Simulation summary

At the r2SCAN level, an In atom (bonded to 5 O; 3.43 Å from the defect) at an O vacancy holding two H (charge +2; as one H on metal and a hydroxyl; the missing O was bonded to 2 In and 2 Zn; nearest metals Zn at 1.7 Å, Zn at 1.9 Å, In at 2.9 Å, In at 3.4 Å and Ga at 3.5 Å) in a-InGaZnO4 (cooling rate 270 K/ps) (remark: such values missed their lab check, which had only other elements; a learned potential made the glass; includes a lasting rearrangement of the glass; the sign means little, as η is near 1) shows a ¹¹⁵In nuclear quadrupole coupling constant (C_Q) of -226 MHz and an EFG asymmetry parameter η of 0.90.